{"compound": "VSi2", "space_group": "P6222, No. 180", "system": "He at a vacancy trap on the V sublattice, 10 Si and 4 V around He, counting the energy to form the vacancy, He dissolved from its own gas, removed V placed in a pure V reservoir", "method": "r2SCAN+rVV10 on rescaled r2SCAN geometries", "remark": "not checked against measurements", "E_sol (no ZPE) [eV]": 4.80, "energy of solution corrected for zero-point vibrations using r2SCAN frequencies [eV]": 4.91}
{"compound": "an extra Y atom in amorphous LaAlO3", "system": "charge +2, Fermi level at mid-gap, mean over cells' lowest sites", "method": "r²SCAN", "remark": "not checked against measurements; a learned potential made the glass; charge or spin leaves the guest in some cells", "solution energy relative to bulk Y [eV]": -3.04, "solution energy relative to an isolated Y atom [eV]": -7.15}
{"compound": "Mo3Si", "space_group": "Pm-3n, No. 223", "system": "Hf_Mo center, element-rich limits at μ_i = μ_i(pure element) or where a vacancy formation energy reaches zero, other compounds neglected", "method": "RPBE on r2SCAN geometries", "remark": "not checked against measurements", "Hf impurity formation energy in the Mo-rich limit, referenced to bulk Hf [eV]": 0.00, "Hf impurity formation energy in the Si-rich limit, referenced to bulk Hf [eV]": -0.41}
{"compound": "Au", "space_group": "Fm-3m, No. 225", "system": "bound vacancy–boron pair, boron uptake from B2H6 with H2 evolution, at a site bordered by 5 Au, counting the cost of creating the vacancy", "method": "PBEsol on rescaled r2SCAN geometries", "remark": "not checked against measurements", "E_sol (no ZPE) [eV]": 2.17, "energy of solution corrected for zero-point vibrations using r2SCAN frequencies [eV]": 1.83}
{"compound": "TaN", "space_group": "P-62m, No. 189", "system": "S at a vacancy trap on the N sublattice, S with 5 Ta and 2 N neighbors, including N vacancy formation, chemical potentials from gaseous S2 for S and the pure element for N", "method": "PBEsol on rescaled r2SCAN geometries", "remark": "not checked against measurements", "E_sol (no ZPE) [eV]": 3.33, "energy of solution corrected for zero-point vibrations using r2SCAN frequencies [eV]": 3.40}
{"compound": "Mo3Al", "space_group": "Pm-3n, No. 223", "system": "Au_Al center, element-rich limits at μ_i = μ_i(pure element) or where a vacancy formation energy reaches zero, other compounds neglected", "method": "RPBE on r2SCAN geometries", "remark": "not checked against measurements", "Au impurity formation energy in the Mo-rich limit, referenced to bulk Au [eV]": 0.71, "Au impurity formation energy in the Al-rich limit, referenced to bulk Au [eV]": 1.63}
{"compound": "Ta2C", "space_group": "P-3m1", "system": "In on Ta's site, rich limits set by the pure elements or spontaneous vacancies, ignoring other compounds", "method": "r²SCAN", "remark": "not checked against measurements", "In impurity formation energy in the Ta-rich limit, referenced to bulk In [eV]": 3.26, "In impurity formation energy in the C-rich limit, referenced to bulk In [eV]": 2.16}
{"compound": "NiAl", "space_group": "Pm-3m, No. 221", "system": "I_i center, I replaces Al, displaced Al sits on a Ni site, displaced Ni goes off-lattice (lowest-energy site), 9 Ni/6 Al neighbours, I delivered from HI with H2 evolved", "method": "r²SCAN", "remark": "not checked against measurements; the lowest interstitial has a host atom off its site, which may take a high barrier to reach; the small cell strains the interstitial, raising its energy", "E_sol (no ZPE) [eV]": 10.08, "zero-point-corrected energy of solution ΔE_sol [eV]": 10.10}
{"compound": "Ti3SiC2", "space_group": "P63/mmc, No. 194", "system": "Nb_i center", "method": "RPBE on r2SCAN geometries", "remark": "not checked against measurements; a lower, disordered structure isn't counted; it pushes an atom of Ti off its site", "solution energy of Nb relative to bulk Nb [eV]": 2.47}
{"compound": "a-TiSi2O6", "system": "one N2 molecule, most stable site in a single supercell, center 3.07 Å from the nearest unperturbed host atom, shortest guest–host distance d(N–O) = 2.94 Å", "method": "rev-vdW-DF2 on r2SCAN+rVV10 geometries", "remark": "not checked against measurements; a learned potential made the glass", "insertion energy (from the gas phase, negative when bound) [eV]": -0.25}
{"compound": "TiSi", "space_group": "Pnma, No. 62", "system": "Sc_Si center, element-rich limits at μ_i = μ_i(pure element) or where a vacancy formation energy reaches zero, other compounds neglected", "method": "RPBE on r2SCAN geometries", "remark": "not checked against measurements", "Sc impurity formation energy in the Ti-rich limit, referenced to bulk Sc [eV]": 1.85, "Sc impurity formation energy in the Si-rich limit, referenced to bulk Sc [eV]": 3.33}
{"compound": "IrO2", "space_group": "P42/mnm, No. 136", "system": "Co_Ir center, element-rich limits at μ_i = μ_i(pure element) or where a vacancy formation energy reaches zero, other compounds neglected", "method": "RPBE on r2SCAN geometries", "remark": "not checked against measurements", "Co impurity formation energy in the Ir-rich limit, referenced to bulk Co [eV]": -0.56, "Co impurity formation energy in the O-rich limit, referenced to bulk Co [eV]": -2.39}
{"compound": "Ag atom dissolved interstitially in amorphous La2Si2O7", "system": "charge state q = 0, lowest-energy site per supercell, averaged over supercells", "method": "r²SCAN", "remark": "not checked against measurements; a learned potential made the glass; the glass settled further in some cells", "solution energy relative to bulk Ag [eV]": 2.45, "solution energy relative to an isolated Ag atom [eV]": -0.42}
{"compound": "Ta4N3", "space_group": "I4/mmm, No. 139", "system": "C at a vacancy trap on the N sublattice, ground-state N site, CN of C = 6 Ta, including the cost of creating the vacancy, C from diamond, removed N to its elemental standard state", "method": "PBEsol on rescaled r2SCAN geometries", "remark": "not checked against measurements", "E_sol (no ZPE) [eV]": 0.92}
{"compound": "Rh atom dissolved interstitially in amorphous Zn2SiO4", "system": "q = -1 e, Fermi level in mid-gap, arithmetic mean over the global-minimum sites of the cells", "method": "DD-PBE0 on r2SCAN geometries", "remark": "not checked against measurements; a learned potential made the glass; the glass settled further in some cells", "solution energy relative to an isolated Rh atom [eV]": -0.25}
{"compound": "TiTaN2", "space_group": "I41/amd, No. 141", "system": "Si_Ti center, atomically ordered alloy", "method": "PBEsol on r2SCAN geometries", "remark": "not checked against measurements", "Si impurity formation energy, referenced to bulk Si and bulk Ti [eV]": 3.45}
{"compound": "Ti5Si3", "space_group": "P63/mcm, No. 193", "system": "Zr_Ti center, lowest-energy inequivalent site", "method": "PBEsol on r2SCAN geometries", "remark": "not checked against measurements", "Zr impurity formation energy, referenced to bulk Zr and bulk Ti [eV]": -0.11}
{"compound": "Ni_i in a-C:H with 36 at.% H", "system": "q = +1 e, Fermi level in mid-gap, arithmetic mean over the global-minimum sites of the cells", "method": "r²SCAN", "remark": "not checked against measurements; the glass is a bond-switching model", "solution energy relative to bulk Ni [eV]": 2.10, "solution energy relative to an isolated Ni atom [eV]": -2.49}
{"compound": "ZrSi2", "space_group": "Cmcm", "system": "interstitial Ni", "method": "optB86b-vdW on r2SCAN geometries", "remark": "not checked against measurements", "solution energy of Ni relative to bulk Ni [eV]": -0.94}
{"compound": "amorphous SnO2", "system": "one Kr atom, at one cell's lowest site, centred 1.86 Å from the nearest atom of the undisturbed glass, closest contact Kr to O 2.63 Å", "method": "r2SCAN on r2SCAN+rVV10 geometries", "remark": "not checked against measurements; a learned potential made the glass", "insertion energy (from the gas phase, negative when bound) [eV]": 3.49}
{"compound": "an extra V atom in amorphous NbN", "system": "relaxed from the largest voids, mean over sites", "method": "RPBE on r2SCAN geometries", "remark": "not checked against measurements; a learned potential made the glass; the glass settled further at some sites", "solution energy relative to bulk V [eV]": -0.29}
{"compound": "MoP", "space_group": "P-6m2", "system": "interstitial C, most stable site, C taken from diamond", "method": "r2SCAN+rVV10 on rescaled r2SCAN geometries", "remark": "not checked against measurements", "E_sol (no ZPE) [eV]": 3.94}
{"compound": "Ta5N6", "space_group": "P63/mcm", "system": "Os on N's site", "method": "RPBE on r2SCAN geometries", "remark": "not checked against measurements", "Os impurity formation energy, referenced to bulk Os and N2 [eV]": 4.90}
{"compound": "TaC", "space_group": "Fm-3m", "system": "Sc on Ta's site", "method": "RPBE on r2SCAN geometries", "remark": "not checked against measurements", "Sc impurity formation energy, referenced to bulk Sc and bulk Ta [eV]": -0.98}
{"compound": "HfC", "space_group": "Fm-3m, No. 225", "system": "Mo_Hf center", "method": "RPBE on r2SCAN geometries", "remark": "not checked against measurements", "Mo impurity formation energy, referenced to bulk Mo and bulk Hf [eV]": 2.07}
{"compound": "Fe dissolved interstitially in a-SiCN:H with 39% H", "system": "charge state q = 0, lowest-energy site per supercell, averaged over supercells", "method": "HSE06 on r2SCAN geometries", "remark": "not checked against measurements; the glass is a bond-switching model", "solution energy relative to an isolated Fe atom [eV]": -2.00}
{"compound": "extra Ge atom in amorphous SiOₓ with x = 1.5", "system": "q = +2 e, Fermi level in mid-gap, arithmetic mean over the global-minimum sites of the cells", "method": "PBEsol on r2SCAN geometries", "remark": "not checked against measurements; the glass is a bond-switching model", "solution energy relative to bulk Ge [eV]": 4.87, "solution energy relative to an isolated Ge atom [eV]": 0.72}
{"compound": "Ta", "space_group": "Im-3m, No. 229", "system": "bound vacancy–helium pair, 14 Ta neighboring He, counting the cost of forming the vacancy, relative to gas-phase He", "method": "PBEsol on rescaled r2SCAN geometries", "remark": "not checked against measurements", "E_sol (no ZPE) [eV]": 4.92, "energy of solution corrected for zero-point vibrations using r2SCAN frequencies [eV]": 4.96}
{"compound": "a-GeSe", "system": "one Ar atom, most stable site in a single supercell, center 2.19 Å from the nearest unperturbed host atom, shortest guest–host distance d(Ar–Se) = 3.14 Å", "method": "r2SCAN on r2SCAN+rVV10 geometries", "remark": "not checked against measurements; a learned potential made the glass; bonds of the glass change", "insertion energy (from the gas phase, negative when bound) [eV]": 0.68}
{"compound": "Ru2Al3", "space_group": "I4/mmm, No. 139", "system": "Ag_Al center, lowest-energy inequivalent site", "method": "r²SCAN", "remark": "not checked against measurements", "Ag impurity formation energy, referenced to bulk Ag and bulk Al [eV]": 2.83}
{"compound": "Fe_i in a-SiN:H ([H] = 20 at.%)", "system": "q = +2 e, Fermi level in mid-gap, arithmetic mean over the global-minimum sites of the cells", "method": "r2SCAN+rVV10 on r2SCAN geometries", "remark": "not checked against measurements; the glass is a bond-switching model; the guest binds to a flaw of the glass in some cells", "solution energy relative to bulk Fe [eV]": 2.92, "solution energy relative to an isolated Fe atom [eV]": -1.97}
{"compound": "PtAl2", "space_group": "Fm-3m, No. 225", "system": "Ta_Al center", "method": "r²SCAN", "remark": "not checked against measurements", "Ta impurity formation energy, referenced to bulk Ta and bulk Al [eV]": 1.45}